DFT results

Compound & Space group & Method & Result \\
\hline
La11Ru3C18 & R-3 & r²SCAN & E_f -0.4 eV/atom \\
K2CeCu2Se4 & C2/m & r2SCAN+rVV10 & energy separation between the two highest valence bands 0.31 eV \\
Cs2CoMnS4 & Fddd & r2SCAN+rVV10 & magnetization M 0.0 Bohr magnetons per atom \\
Ba2In2O5 & Pmm2 & r²SCAN & electron DOS effective mass 0.26 m₀; N_C (300 K) 3.3e+18 cm⁻³; ΔE to next CB 2.02 eV; effective mass of a hole (m*_h) 0.89 m₀; m_h* (DOS) 1.8 m₀; effective valence band density of states (300 K) 5.9e+19 cm⁻³ \\
AuSn3P2 & I4/mmm & r²SCAN & DOS at E_F with SOC 0.40 per eV per atom \\
V2CoAl & I4/mmm & r²SCAN & 11 component of the elastic stiffness tensor in Voigt notation 296 GPa; 12 component of the elastic stiffness tensor in Voigt notation 117 GPa; 13 component of the elastic stiffness tensor in Voigt notation 133 GPa; 33 component of the elastic stiffness tensor in Voigt notation 270 GPa; 44 component of the elastic stiffness tensor in Voigt notation 141 GPa; 66 component of the elastic stiffness tensor in Voigt notation 88.5 GPa \\
Ag5Au3S4 & P1 & r²SCAN & pressure coefficient of the band gap dE_g/dP -30.2 meV/GPa; theoretical change in band gap per unit volumetric strain 1.35 eV; theoretical V(∂E_g^dir/∂V) -0.82 eV; bulk modulus B 44.7 GPa \\
AuScO2 & R-3m & r²SCAN & mean Bader atomic volume of gold 21.6 Å³; mean Bader atomic volume of scandium 8.4 Å³; mean Bader atomic volume of oxygen 12.6 Å³ \\
Zr3AgO & Cmcm & r²SCAN & L* (CIELAB colour) 81; redness (a*) -1; colour coordinate b* 4; chroma (C*_ab) 4 \\
Ta2Ru5CuB2 & P4/mbm & r²SCAN & DOS at E_F with SOC 0.63 per eV per atom; E_coh (SOC) 6.59 eV/atom \\
RhSCl & P3m1 & r2SCAN+rVV10 & energy separation between the two highest valence bands 0.91 eV \\
Mg3Ga2Sn2 & C2/m & r²SCAN & DOS at E_F with SOC 0.29 per eV per atom \\
Ag4GeTe4 & Cmcm & r2SCAN+rVV10 & E_f 0.0 eV/atom \\
LiBaGaO3 & Cmcm & r²SCAN & electron band mass 0.56 m₀ \\
ScHf2P & Cmcm & r²SCAN & site-projected magnetic moment of Sc 0.18 μ_B; site-projected magnetic moment of Hf 0.09 μ_B \\
Mg9Ag11In4 & Cmmm & r²SCAN & nearest-neighbour bond length d(Mg–Ag) 2.83 Å; shortest Ag–Ag distance 2.88 Å; nearest-neighbour bond length d(Mg–In) 2.91 Å \\